{"formula": "cubic perovskite PbTiO3", "xc": "DFT (PBEsol)", "volumetric mass density [g/cm3]": 8.332, "average nearest-neighbor distance [angstrom]": 2.124, "cell parameter a [angstrom]": 3.923, "average Pb-site bond length (12 nearest neighbors) [angstrom]": 2.774, "observed": "a = 3.96 Å (cubic perovskite); PbTiO3 (macedonite, tetragonal perovskite, P4mm): density = 7.82 g/cm³"}
{"formula": "BN", "sg": "P-6m2", "case": "under 0.5 GPa", "xc": "rev-vdW-DF2", "volume change [%]": -1.366}